Task: estimate the DFT-LDA result for ordered Mg0.5Zn0.5H2O2 (P2/m).
Answer: formation energy per atom -1.8 eV atom⁻¹

Task: estimate the r²SCAN+D3(BJ) result for Hf2ZrSSe5 (Cm).
Answer: formation energy per atom -1.6 eV atom⁻¹

Q: What does WC give for ordered Al0.25In0.75P (P-43m)?
A: The formation energy per atom is -0.3 eV atom⁻¹.

Task: estimate the DFT (PBEsol) result for LaB2C2 (P4/mbm) (remark: doubtful: it includes the strain energy of another functional's geometry).
Answer: formation energy per atom -0.4 eV atom⁻¹

Q: What does DFT-LDA give for Cs2AgSbCl6 double perovskite (Fm-3m)?
A: The formation energy per atom is -1.5 eV atom⁻¹.

Q: What does MACE-MPA-0 (machine-learned potential) give for MoFePt2 (P4/mmm)?
A: The formation energy per atom is -0.3 eV atom⁻¹.

Task: estimate the DFT (PBE) result for InGaAlP3 (Cm).
Answer: formation energy per atom -0.4 eV atom⁻¹

Q: What does DFT (PBEsol) give for ordered In0.5Al0.5P0.75Sb0.25 (Amm2)?
A: The formation energy per atom is -0.2 eV atom⁻¹.

Task: estimate the PBE+D3(BJ) result for a 2D slab of ZrSeTe (P3m1) (1L).
Answer: formation energy per atom -1.0 eV atom⁻¹

Q: What does DFT (PBEsol) give for Hf4Tl3 (P6/mmm)?
A: The formation energy per atom is 0.1 eV atom⁻¹.

Q: What does AM05 give for CrFeTe2 (Imm2) (remark: doubtful: it includes the strain energy of another functional's geometry)?
A: The formation energy per atom is 0.2 eV atom⁻¹.

Task: estimate the PET-OMat-S (machine-learned potential) result for ordered PdTe0.75S1.25 (R3).
Answer: formation energy per atom -0.2 eV atom⁻¹

Task: estimate the optB88-vdW result for ordered WSe1.25Te0.75 (P3m1).
Answer: formation energy per atom -0.3 eV atom⁻¹

Q: What does PET-MAD-S 1.6 (machine-learned potential) give for SnCN2H5Br3 (Amm2) (remark: doubtful: it relaxed to a cell whose proportions differ from the given one's by over 8%)?
A: The formation energy per atom is -0.5 eV atom⁻¹.

Q: What does DFT (PBEsol) give for Mg3Cd (P63/mmc) (remark: doubtful: it includes the strain energy of another functional's geometry)?
A: The formation energy per atom is -0.1 eV atom⁻¹.
As measured, it has a formation enthalpy of -22.6 kJ/mol for Mg3Cd (298 K).

Task: estimate the rVV10 result for Pb4SO3 (Pm).
Answer: formation energy per atom -0.9 eV atom⁻¹

Q: What does DFT-LDA give for HfZr3S8 (C222)?
A: The formation energy per atom is -1.6 eV atom⁻¹.

Q: What does DFT-LDA give for TiSiO4 (P2)?
A: The formation energy per atom is -3.1 eV atom⁻¹.

Task: estimate the MACE-MPA-0 (machine-learned potential) result for In2Ga2As3Sb (Amm2).
Answer: formation energy per atom -0.2 eV atom⁻¹

Task: estimate the DFT (PBEsol) result for TiHf2NbO8 (C2/m) (remark: doubtful: it includes the strain energy of another functional's geometry).
Answer: formation energy per atom -3.2 eV atom⁻¹

Q: What does PET-MAD-S 1.6 (machine-learned potential) give for BAs (P63/mmc) (remark: doubtful: it includes the strain energy of another functional's geometry)?
A: The formation energy per atom is 0.3 eV atom⁻¹.

Q: What does PET-OMAD-S (machine-learned potential) give for Hf6ZrInN8 (Fm-3m)?
A: The formation energy per atom is -1.6 eV atom⁻¹.

Task: estimate the DFT (PBEsol) result for NaAgAu2F8 (I422).
Answer: formation energy per atom -1.4 eV atom⁻¹

Q: What does DFT (PBE) give for CoNiSi4 (R-3m) (remark: doubtful: it includes the strain energy of another functional's geometry)?
A: The formation energy per atom is -0.4 eV atom⁻¹.

Task: estimate the DFT (PBEsol) result for ordered Na1.5Li0.5S3 (Cm).
Answer: formation energy per atom -0.7 eV atom⁻¹

Q: What does DFT (PBEsol) give for ordered InP0.6As0.4 (I-4m2)?
A: The formation energy per atom is -0.2 eV atom⁻¹.

Task: estimate the DFT-LDA result for ScYO3 (C2/m) (remark: doubtful: it includes the strain energy of another functional's geometry).
Answer: formation energy per atom -3.9 eV atom⁻¹

Task: estimate the SevenNet-l3i5 (machine-learned potential) result for ordered GeS0.5Te0.5 (Cm).
Answer: formation energy per atom -0.1 eV atom⁻¹

Task: estimate the PET-OMat-S (machine-learned potential) result for NiCuAl (Cm).
Answer: formation energy per atom -0.3 eV atom⁻¹

Q: What does r2SCAN meta-GGA give for ordered Hf0.5Zr0.5O2 (P21) (remark: doubtful: it includes the strain energy of another functional's geometry)?
A: The formation energy per atom is -3.9 eV atom⁻¹.

Q: What does DFT (PBEsol) give for Si6Sn5Ge (P31m)?
A: The formation energy per atom is 0.1 eV atom⁻¹.

Q: What does MACE-MPA-0 (machine-learned potential) give for ZrSn2GeO8 (I-4)?
A: The formation energy per atom is -2.1 eV atom⁻¹.